Simulation summary

clean Ru(0001), Cl atom (in Cl2Mo; bonded to Mo, and to Ru of the surface; one of 2 alike) of the adsorbed product of the step MoCl3* → MoCl2* + Cl* (earlier: MoCl5 dissociates at its bond to Cl, then the fragment gives Cl to the face), adsorbate coverage of 0.99 per nm² by RPBE ΔSCF on r2SCAN+rVV10 geometries (remark: its lab check passed, but had no case like this; the product may have lower forms) → Cl 2p3/2 core-electron binding energy (CEBE) from EF on a scale anchored to one measured line 198.74 eV
gas-phase dissociative electron attachment e⁻ + SnMe(NMe2)2 → SnMe(NMe2)⁻ + NMe2 by B2GP-PLYP-D3(BJ)//ωB97X-D3(BJ) (remark: not checked against measurements) → Eth (thermochemical, 0 K) 0.63 eV
aqueous-phase reaction in which HO2⁻ oxidizes the Ge-Ge bond of the germanium model cluster GeF3-GeH3, with 3 extra water molecules treated explicitly, 1 mol L⁻¹ etchant, oxidation via a multistep mechanism by r2SCAN-D4/SMD//B3LYP-D4 (remark: this method missed its lab check) → G_rel of the reactant complex (RC) at 25 °C, with the infinitely separated reactants set to zero 28.9 kJ/mol, ΔG of the first intermediate (adduct) vs. separated reactants at 25 °C -51.8 kJ/mol, Gibbs free energy of the second intermediate (adduct) relative to the separated reactants at 25 °C -34.3 kJ/mol, ΔG(separated reactants → TS3, 25 °C) for Ge–O cleavage coupled with 2 H transfers -16.2 kJ/mol, free energy of adduct intermediate IM3 with respect to the isolated reactants at 25 °C -60.6 kJ/mol, Gibbs free energy change from the separated reactants to the fourth intermediate (an adduct) at 25 °C -0.7 kJ/mol
cyclo[CH2CH2CH2CH2CH2](ads) → cyclo[CH2CH2CH2CH2CH](ads) + H(ads) over Al-terminated RuAl (100) by harmonic transition-state theory on RPBE//rev-vdW-DF2 (remark: the reactant is unbound in this method, so this means little) → log10 k_fwd (s⁻¹) at 200 °C -3.3, log10 k_fwd (s⁻¹) at 300 °C -0.7, log10 k_fwd (s⁻¹) at 400 °C 1.1
Si (Fd-3m), cleavage through a sheet of Ge on Si sites in the (100) plane, 1.69 Ge per nm² or 1 per 4 primitive cells of the plane, neutral cell, cut between atomic planes 1.36 Å apart, with Ge in the crystal before cleaving by DFT (r2SCAN) → net Bader charge of germanium -0.42 e, minimum Ge-Si distance 2.39 angstrom, elongation along the sheet normal 0.02 angstrom
CH2NH on Co/Si-terminated CoSi(100) by detailed balance with unit sticking on r2SCAN+rVV10//rev-vdW-DF2 (remark: the same calculation in rev-vdW-DF2 missed its lab check on binding energies; the slab's lower magnetic state isn't used) → log10 of the rate constant for desorption in s⁻¹ at 200 °C -5.1, log10 of the rate constant for desorption in s⁻¹ at 300 °C -1.1, log10 of the rate constant for desorption in s⁻¹ at 400 °C 1.6
amorphous InGaZnO4, Zn atom (neighbours O at 1.96, 1.98, 2.06, 2.16 and 2.27 Å; nearest metal Ga at 2.95 Å; 2.64 Å from the defect) at interstitial H (charge +1; as a hydroxyl; nearest metals Ga at 2.3 Å, Zn at 2.6 Å, In at 2.8 Å, In at 2.9 Å and In at 3.0 Å) by LAK on r2SCAN geometries (remark: such values missed their lab check; a learned potential made the glass; includes a lasting rearrangement of the glass) → electric quadrupole interaction constant C_Q(⁶⁷Zn) -20.2 MHz, quadrupolar asymmetry parameter ηQ 0.75
polar orthorhombic (Pca21) HfO2 with Ti on 12.5% of the cation sites, (111) film at +2% biaxial strain, one quasi-random Hf28Ti4O64 cell by DFT (r2SCAN) (remark: not checked against measurements) → average low-frequency dielectric constant at constant strain 33.2, ε⊥ (static, normal to the film plane, fixed strain) 36.3, average ion-clamped dielectric constant ε∞ 4.88, long-axis (a) static dielectric constant, strain-clamped 21.9, static dielectric tensor component ε22 at constant strain 35.4, static dielectric constant along the polar c axis at fixed strain 42.4
alpha-quartz O2Si (#154), pair made of Ga at the Si position and P at the Si position, charge -1, spin 1/2, about C1 symmetry, nucleus: Ga with 4 O at 1.79 to 1.83 Å, part of the defect, 3.14 Å from the atom with the most spin by r2SCAN on HSE06 geometries (remark: this charge is never the stable one) → ⁶⁹Ga nuclear quadrupole coupling eQV_zz/h 11.9 MHz, spin density integrated over the atom's Voronoi cell 0.000 electrons
neutral complex [Si(C7H5O3)(OH)3] in water, tetrahedral, singlet, ligand bound by 1 carboxyl O, protonated at phenolic O; ligand, in any protonation state: salicylate by ωB97M-V/SMD//B3LYP-D4 with no outer waters → Si IAO atomic charge 1.98 e, intrinsic atomic orbital charge on the salicylate ligand -0.55 e, mean partial charge per coordinated hydroxide in the intrinsic atomic orbital basis -0.48 e, maximum hydrogen IAO charge 0.434 e
near-interface Hf_In plus H in an a-HfO2/a-In2O3 stack, a-In2O3 side of interface 1, d = 3.0 Å by hybrid DFT (HSE06) (remark: one site in one model; one charge is only metastable; the glass itself may hold the carrier; includes a wider rearrangement of the stack; this method missed its lab check) → Fermi level above the amorphous In2O3 VBM at which charge states +4 and +3 have equal formation energy 2.29 eV
the reaction Ir(EtCp)(chd)* → Ir(chd)* + (EtCp)* on Ir(111) precovered with 1.2 (EtCp) per nm², 1.61 nm² cell, chd: 1,3-cyclohexadiene by harmonic transition-state theory on RPBE//rev-vdW-DF2 (remark: DFT didn't follow the whole path; the saddle is mainly another motion than the bond's breaking; may be too fast, as any rise to the separated fragments isn't counted; the reactant is unbound in this method, so this means little) → log10 k_fwd (s⁻¹) at 200 °C -3.1, log10 k_fwd (s⁻¹) at 300 °C -0.5, log10 k_fwd (s⁻¹) at 400 °C 1.3